First-principles data

bare TiN(100), reaction MoO2Cl2 → MoO2Cl* + Cl* at a full inhibitor layer of butylphosphonic acid (bound by BuPO3H2 → PC4H10O3* + ½ H2; 5.6 per nm²), less one molecule per cell,, 1.78 nm² cell
functional: rev-vdW-DF2//r2SCAN+rVV10
remark: not checked against measurements
E_TS − E(separated reactants): 0.60 eV
ΔE_TS = E_TS(with inhibitor) − E_TS(without inhibitor), best site on each surface: 3.85 eV
energy of the adsorbed products relative to the separated reactants: 0.19 eV

Hf(NMe2)4 adsorbed on bare anatase TiO2(101), coverage 0.52 per nm², intact
functional: rev-vdW-DF2//r2SCAN+rVV10
remark: not checked against measurements; partly dissociated, with a bond stretched by over 18%
binding energy to the surface (negative if bound): -2.91 eV

amorphous InGaZnO4 generated with a cooling rate of 270 K/ps, O atom (bonded to 2 Ga and 2 Zn; 2.38 Å from the defect) at an O vacancy holding two H (charge 0; as two H on metals; the missing O was bonded to 2 In and 2 Zn; nearest metals Zn at 1.8 Å, Zn at 2.0 Å, In at 2.2 Å, Ga at 3.4 Å and Ga at 3.5 Å)
functional: r2SCAN
remark: such values missed their lab check; a learned potential made the glass; includes a lasting rearrangement of the glass
¹⁷O quadrupole coupling constant (C_Q): 3.92 MHz
electric field gradient asymmetry parameter: 0.68

MnF⁺ + O + 2e⁻ channel in electron ionization of gaseous MnOF
functional: B2GP-PLYP-D3(BJ)//ωB97X-D3(BJ)
remark: not checked against measurements
thermodynamic threshold (T = 0 K): 11.78 eV

gas-phase reaction WOBr4 → WBr4 + O
functional: PBE0-D3(BJ)
remark: not checked against measurements
bond dissociation enthalpy at 298 K: 551.4 kJ/mol
reaction entropy ΔS_r (298 K, 1 bar): 147 J/(mol K)

AlMe2(OiPr) adsorbed on hydroxylated α-Al2O3(0001), with 15.3 bridging OH per nm², intact molecule, surface coverage 0.73 nm^-2
functional: r2SCAN+rVV10
Q_Bader(adsorbate), net: 0.07 e
vacuum level shift upon adsorption: 0.72 eV

fluorinated monoclinic ZrO2(-111), with 18.0 F per nm², reaction ZrI* + F* + HI(g) → ZrI2* + HF(g) at a top Zr atom (originally bonded to already come out onto the surface, 6.4 Å from its site, and has 6 F), in a rebuilt form of the surface, 1.33 nm² cell
functional: rev-vdW-DF2//r2SCAN+rVV10
remark: not checked against measurements; a state may be metastable; the surface has many rebuilt forms, and lower ones may exist; the surface is metastable, as it has a lower form
ligand uptake energy (negative = exothermic): 0.40 eV

dried amorphous SiO2 surface exposing strained Si sites (free OH density 1.4 nm⁻²), inhibitor layer of butanethiol (bound by BuSH → C4H9S* + H*, opening a bond of the surface), in-plane cell area 1.45 nm²
functional: ωB97M-V//r2SCAN+rVV10
remark: r2SCAN+rVV10 missed its lab check on layers' densities and losses; one more molecule would fit; one patch of a glass that a learned potential made; sensitive to the site; the slab has a lower form
saturation density of molecules, until sites are exhausted or further molecules bind over 1.3 eV more weakly than the first: 0.7 molecules per nm²

β-Si3N4(0001) with 6.0 NH2/nm² and 6.0 NH/nm², band of the rock of CH3 bonded to Si (the highest in wavenumber of 3 such; 2 modes per cell) at the reacting site after the step N-H* + SiMe2(NMe2)2 → N-SiMe2(NMe2)* + HNMe2, 1.5 nm² per periodic cell
functional: r2SCAN+rVV10
remark: such values missed their lab check in r2SCAN+rVV10; the product may have lower forms
lowest harmonic frequency in the band: 842 cm^-1
highest harmonic frequency in the band: 856 cm^-1

P substituting for Ru at the Σ5 (210)[001] symmetric tilt grain boundary in CsCl-type RuAl, one solute atom per 1.19 nm²
functional: RPBE
remark: not checked against measurements
Rice-Wang change in work of separation per solute atom, solute at its most stable site on either fracture surface (negative if embrittling): -1.14 eV

h-BN-like bulk Al0.67Sc0.33N (layers kept flat) with 6.25% of the cations replaced by Zn and 2.08% of the N atoms removed for charge compensation, 0 GPa, Al29Sc16Zn3N47 quasirandom supercell, single configuration
functional: HSE06 on r2SCAN+rVV10 geometries
remark: this method missed its lab check
calculated band-gap energy (counting any defect levels): 1.30 eV

K–Ga pair (neutral atoms, isolated), lowest electronic state found, unrestricted calculation
functional: scalar-relativistic r2SCAN
net unpaired electron count at an internuclear distance of 0.2 Å: 4
net unpaired electron count at an internuclear distance of 0.25 Å: 2
net unpaired electron count at an internuclear distance of 0.3 Å: 2
net unpaired electron count at an internuclear distance of 0.35 Å: 0.00
net unpaired electron count at an internuclear distance of 0.4 Å: 0.00
net unpaired electron count at an internuclear distance of 0.45 Å: 0.00

gaseous AlH2(CF3), name: dihydrido(trifluoromethyl)aluminium
functional: r2SCAN-D4//ωB97X-D3(BJ)
remark: not checked against measurements
adiabatic IE with rearrangement upon ionization: 9.48 eV
electron affinity (vertical): 0.79 eV
AEA: 1.21 eV
anion VDE: 1.96 eV

reaction MoO(Cp)* → Mo(Cp)* + O* on Mo(321)
functional: r2SCAN+rVV10//rev-vdW-DF2
remark: this method puts whole depositions too far uphill
reaction energy with each species adsorbed separately: -0.05 eV

bare (110) face of NiAl, surface Ni atom (bonded to 6 Al and 4 Ni, and to N of the adsorbate; level with the adsorbate-free surface's top heavy atom) beside intact adsorbed NH2, surface coverage 1.08 nm⁻²
functional: RPBE ΔSCF on r2SCAN+rVV10 geometries
remark: its lab check passed, but had no case like this
binding energy E_b of the nickel 2p3/2 level with respect to the Fermi energy after calibration to one experimental line: 852.51 eV
Ni 2p3/2 binding energy shift relative to the substrate peak: -0.36 eV

the gas-phase dissociative electron attachment e⁻ + SnH2Ph → SnHPh + H⁻
functional: r2SCAN-D4//ωB97X-D3(BJ)
remark: not checked against measurements
thermodynamic threshold (T = 0 K): 1.34 eV